Crystal  Symmetry  Case  Method  Remark  Result  experiment
initially bare monoclinic HfO2(-111), after replacing 6.9 O per nm² by S  -  1.31 nm² cell  r2SCAN+rVV10  a rebuilt layer, which a real surface needn't reach; from a provisional projection  initial mean ICOHP of intact Hf–O backbonds, surface Hf later bonded to 1 added S -4.48 eV; ⟨ICOHP⟩ of intact Hf–O backbonds, after modification, surface Hf with 1 added S -4.67 eV  -
low-density amorphous InGaZnO4 (5.53 g/cm³)  -  O atom (bonded to 2 In and 1 Zn at 1.87 to 2.13 Å), defect-free, quenched sample 2  DFT (r2SCAN)  such values missed their lab check; a learned potential made the glass  C_Q (e²qQ/h) of ¹⁷O 5.45 MHz; EFG asymmetry parameter η 0.25  -
NbSi2  P6422  (10-11) face, outer planes as cut: Si/Si/Si/NbSi at depths of 0.0/0.1/0.7/1.2 Å  rev-vdW-DF2  not checked against measurements  vacuum work function 5.09 eV  NbSi2 (P6222): work function 4.2 eV
conversion of one adsorbed N2H4 to 2 adsorbed NH2 species on the molybdenum (110) surface precovered by CH2CHCH2 at an areal density of 2.7 per nm²  -  1.12 nm² cell  optB88-vdW//rev-vdW-DF2  not checked against measurements  energy of reaction with all species adsorbed separately -3.05 eV  -
the gas-phase dissociation Si(SiCl3)Cl2 → Si(SiCl3)Cl + Cl  -  -  ωB97M-V//ωB97X-D3(BJ)  not checked against measurements  D_0 3.35 eV  -
amorphous SiO2 surface with an OH density of 4.1 nm⁻²  -  reaction C4H10O3P* + H2 → BuPO3H2 + H* at a full inhibitor layer of butylphosphonic acid (bound by BuPO3H2 + OH* → PC4H10O3* + H2O; 3.4 per nm²), 1.45 nm² cell, gas at 10 Pa  transition-state theory on ωB97M-V//r2SCAN+rVV10  r2SCAN+rVV10 missed its lab check on layers' densities and losses; one patch of a glass that a learned potential made; the loss may only thin the layer; the slab has a lower form  log10 of net reaction events per site per second at 150 °C, disregarding competing reactions -17.5; log10 of net reaction events per site per second at 250 °C, disregarding competing reactions -14.0; log10 of net reaction events per site per second at 350 °C, disregarding competing reactions -11.6; log10 of net reaction events per site per second at 450 °C, disregarding competing reactions -9.9  -
CH3C(N)NC(CH)O* → CH3C(N)N* + CHCO* on Cu(111)  -  -  RPBE//rev-vdW-DF2  not checked against measurements  energy of reaction with all species adsorbed separately 0.62 eV  -
an α-In2Se3-type monolayer of Ga2Se3  -  at +1% biaxial strain, in a form with sixfold metals and the middle anion moved along a lattice vector, on the polar form's lattice  DFT-PBEsol  not checked against measurements  relative energy (polar phase set to zero) 66.97 meV per 5-atom cell  -
the reaction HCO* → CO* + H* on Al/Ir-terminated IrAl(110)  -  -  optB88-vdW//rev-vdW-DF2  not checked against measurements  energy of reaction with all species adsorbed separately -1.03 eV  -
isolated neutral Li–Ar diatomic system  -  lowest electronic state found, relative to the separate atoms  scalar-relativistic ωB97M-V  not checked against measurements  potential energy of interaction with the atoms 1.2 Å apart 12.02 eV; potential energy of interaction with the atoms 1.3 Å apart 8.078 eV; potential energy of interaction with the atoms 1.4 Å apart 5.411 eV; potential energy of interaction with the atoms 1.5 Å apart 3.628 eV; potential energy of interaction with the atoms 1.6 Å apart 2.445 eV; potential energy of interaction with the atoms 1.8 Å apart 1.155 eV  -
HfBe2  P6/mmm  -  DFT-PBEsol  not checked against measurements; the lattice has imaginary phonons at 295 K in one or more functionals  G/A (ballistic) across (0001) 0.944 ×10¹⁵ S/m²; G/A (ballistic) across (10-10) 0.708 ×10¹⁵ S/m²; G/A (ballistic) across (11-20) 0.721 ×10¹⁵ S/m²; G/A (ballistic) across (10-11) 0.880 ×10¹⁵ S/m²; ballistic conductance per area, mean over all planes 0.819 ×10¹⁵ S/m²  -
gas-phase reaction NiBr2 + NH3 → NiBr(NH2) + HBr  -  -  ωB97M-V//PBE0-D3(BJ)  not checked against measurements  ΔH_298K for the reaction 95.2 kJ mol⁻¹; Gibbs energy change on reaction at 298 K and 1 bar 90 kJ mol⁻¹; Gibbs energy change on reaction at 500 K and 1 bar 86 kJ mol⁻¹; Gibbs energy change on reaction at 700 K and 1 bar 82 kJ mol⁻¹  -